DFT results

Slack's formula on r2SCAN+rVV10's elastic constants run on zinc-blende CdSe in F-43m finished: lattice thermal conductivity estimated with the Slack equation at room temperature = 1.7 W m-1 K-1; vs observed: CdSe (P63mc): thermal conductivity = 0.063 W/(cm K), or 6.3 W/(m K) (300 K)
Slack's formula on r2SCAN's elastic constants run on α-PbAlO4B finished: lattice thermal conductivity estimated with the Slack equation at room temperature = 3.8 W m-1 K-1
Slack's formula on r2SCAN+rVV10's elastic constants run on scandium nickel arsenide ScNiAs in F-43m, no. 216 finished: lattice thermal conductivity estimated with the Slack equation at room temperature = 33.9 W m-1 K-1
Slack's formula on r2SCAN's elastic constants run on AlScCO in P3m1, no. 156 finished: lattice thermal conductivity estimated with the Slack equation at room temperature = 86.1 W m-1 K-1
Slack's formula on r2SCAN's elastic constants run on BeCu2SiSe4 in I-4, no. 82 finished: lattice thermal conductivity estimated with the Slack equation at room temperature = 5.7 W m-1 K-1
Slack's formula on r2SCAN's elastic constants run on scheelite-type ReNaO4 finished: lattice thermal conductivity estimated with the Slack equation at room temperature = 1.0 W m-1 K-1
Slack's formula on r2SCAN's elastic constants run on Be3Al3C3N in R3m finished: lattice thermal conductivity estimated with the Slack equation at room temperature = 72.4 W m-1 K-1
Slack's formula on r2SCAN's elastic constants run on potassium copper oxide KCuO2 in Cmcm, no. 63 finished: lattice thermal conductivity estimated with the Slack equation at room temperature = 1.4 W m-1 K-1
Slack's formula on r2SCAN's elastic constants run on potassium uranium oxide K2UO4 in Pbam, no. 55 finished: lattice thermal conductivity estimated with the Slack equation at room temperature = 2.1 W m-1 K-1
Slack's formula on r2SCAN's elastic constants run on palladium gold oxide PdAu2O4 in Cmmm, no. 65 finished: lattice thermal conductivity estimated with the Slack equation at room temperature = 1.3 W m-1 K-1
Slack's formula on r2SCAN's elastic constants run on lithium nickel oxide Li2NiO2 in P-3m1, no. 164 finished: lattice thermal conductivity estimated with the Slack equation at room temperature = 26.7 W m-1 K-1
Slack's formula on r2SCAN's elastic constants run on beryllium palladium fluoride BePdF4 in I-4, no. 82 finished: lattice thermal conductivity estimated with the Slack equation at room temperature = 4.2 W m-1 K-1
Slack's formula on r2SCAN's elastic constants run on barium gallium telluride BaGa2Te4 in Cccm, no. 66 finished: lattice thermal conductivity estimated with the Slack equation at room temperature = 1.3 W m-1 K-1
Slack's formula on r2SCAN+rVV10's elastic constants run on NaAgO2 in Pnma finished: lattice thermal conductivity estimated with the Slack equation at room temperature = 2.1 W m-1 K-1
Slack's formula on r2SCAN's elastic constants run on FeAsS in P2_1/c, no. 14 finished: lattice thermal conductivity estimated with the Slack equation at room temperature = 46.4 W m-1 K-1
Slack's formula on r2SCAN+rVV10's elastic constants run on TlNaB2S6 in P1, no. 1 finished: lattice thermal conductivity estimated with the Slack equation at room temperature = 0.9 W m-1 K-1
Slack's formula on r2SCAN+rVV10's elastic constants run on rubidium potassium telluride RbKTe2 in P6_3/mmc, no. 194 finished: lattice thermal conductivity estimated with the Slack equation at room temperature = 0.6 W m-1 K-1
Slack's formula on r2SCAN's elastic constants run on ZrO2 in Pca21 finished: lattice thermal conductivity estimated with the Slack equation at room temperature = 16.3 W m-1 K-1; vs observed: ZrO2 (phase not stated): thermal conductivity = 1.97 W/(m K)
Slack's formula on r2SCAN's elastic constants run on P5S in Imm2, no. 44 finished: lattice thermal conductivity estimated with the Slack equation at room temperature = 3.3 W m-1 K-1